Calculated properties

| Formula | Symmetry | System | Method | Remark | Surface energy [J/m2] | lab value |
|---|---|---|---|---|---|---|
| ordered Mg0.5Cd0.25Zn0.25O | R3m | (11-20) face, 6.2 Å thick film | GGA-PBE | - | 1.26 | - |
| AlBNAs | R3m | (11-20) face, 9.8 Å thick film | PET-OMAD-S (machine-learned potential) | - | 1.15 | - |
| aluminum antimonide | - | (110) face, 13.1 Å thick film | PET-OMat-S (machine-learned potential) | - | 0.54 | - |
| IrNiGeSi | Pmm2 | (110) face, 6.8 Å thick film | r²SCAN+rVV10 | doubtful: it includes the strain energy of another functional's geometry | 1.30 | - |
| δ1-molybdenum mononitride | - | (11-20) face, 4.3 Å thick film | PW91 | doubtful: it includes the strain energy of another functional's geometry | 1.98 | - |
| intermetallic NiPd | P-3m1 | (10-10) face, 4.7 Å thick film | SevenNet-0 (machine-learned potential) | - | 1.23 | - |
| IrCu | P-6m2 | (11-20) surface, 4.0 Å film | GGA-PBEsol | - | 2.60 | - |
| intermetallic NiCu2 | Immm | (010) face, 8.8 Å thick film | GGA-PBEsol | - | 2.12 | - |
| intermetallic PtSn4 | Ccce | (110) face, 8.4 Å thick film | WC | doubtful: it includes the strain energy of another functional's geometry | 0.69 | - |
| Al2GeSiO7 | Cm | (010) face, 7.8 Å thick film | GGA-PBEsol | - | 1.67 | - |
| intermetallic TiMo | C2/m | (110) face, 3.9 Å thick film | GGA-PBE | doubtful: it includes the strain energy of another functional's geometry | 2.16 | - |
| wurtzite AlAs | P63mc | (10-10) surface, 13.9 Å film | r²SCAN | - | 0.76 | - |
| intermetallic NiAgIn | P3m1 | (11-20) face, 4.4 Å thick film | GGA-PBEsol | - | 1.04 | - |
| γ-TiCu | P4/nmm | (110) face, 8.8 Å thick film | LDA | doubtful: it includes the strain energy of another functional's geometry | 2.13 | - |
| pyrite iridium oxide | - | (110) face, 6.9 Å thick film | GGA-PBEsol | - | 2.20 | - |
| InBP2 | R3m | (11-20) face, 5.4 Å thick film | GGA-PBE | doubtful: it includes the strain energy of another functional's geometry | 0.06 | - |
| ordered Mg0.2Hg0.2Zn0.6S | R3m | (11-20) face, 5.8 Å thick film | PBE+D3 | doubtful: it includes the strain energy of another functional's geometry | 0.71 | - |
| CdHgS2 | P3m1 | (11-20) surface, 4.2 Å film | PBE+D3(BJ) | - | 0.42 | - |
| tetragonal yttrium oxyfluoride | - | (100) face, 9.5 Å thick film | LDA | doubtful: it includes the strain energy of another functional's geometry | 1.27 | - |
| NaLuO2 | I41/amd | (001) surface, 10.1 Å film | SevenNet-0 (machine-learned potential) | - | 0.80 | - |
| intermetallic PdNi2 | Immm | (010) face, 8.8 Å thick film | GGA-PBEsol | - | 2.30 | - |
| HfWN2 (hafnium tungsten nitride) | P-6m2 | (11-20) face, 8.8 Å thick film | PET-OMat-S (machine-learned potential) | - | 1.97 | - |
| Mo | Im-3m | (001) surface, 7.9 Å film | MACE-MPA-0 (machine-learned potential) | - | 3.25 | Mo (bcc, Im-3m): mean surface energy 2.2 J/m² |
| Si2CGe | P3m1 | (11-20) face, 8.6 Å thick film | GGA-PBEsol | - | 0.33 | - |
| molybdenum tetraboride | Immm | (110) face, 10.2 Å thick film | PW91 | doubtful: it includes the strain energy of another functional's geometry | 1.93 | - |
| CoNi2Cu | P4mm | (110) surface, 3.5 Å film | GGA-PBE | - | 2.03 | - |
| lithium hydride | Fm-3m | (001) face, 22.1 Å thick film | SevenNet-0 (machine-learned potential) | - | 0.11 | - |
| TaPbSe2 (tantalum lead selenide) | P-6m2 | (11-20) face, 6.8 Å thick film | GGA-PBE | doubtful: it includes the strain energy of another functional's geometry | 0.83 | - |
| intermetallic CaBi2 | Cmcm | (001) face, 11.3 Å thick film | r²SCAN | - | 0.57 | - |
| intermetallic TiNbRu2 | Fm-3m | (110) face, 8.7 Å thick film | LDA | doubtful: it includes the strain energy of another functional's geometry | 2.53 | - |
| rock-salt yttrium nitride | Fm-3m | (001) face, 12.3 Å thick film | GGA-PBE | - | 0.99 | - |
| PtPdSi2 (platinum palladium silicide) | Pmc2_1 | (010) face, 5.9 Å thick film | LDA | - | 2.32 | - |